We ran DFT-HSE06 on W on Hf's site next to a vacancy of Hf in monoclinic HfO2 (space group P21/c) (charge -1, spin 1/2, about C1 symmetry, nucleus: Hf with 7 O at 2.05 to 2.26 Å, 3.63 Å from the atom with the most spin) (remark: this charge is never the stable one; the isotropic part lacks core polarization) and found that its smallest-magnitude principal value of the ¹⁷⁷Hf hyperfine tensor is -1.44 MHz, its intermediate-magnitude principal value of the ¹⁷⁷Hf hyperfine tensor is -1.69 MHz and its ¹⁷⁷Hf A-tensor eigenvalue of largest magnitude is -1.75 MHz.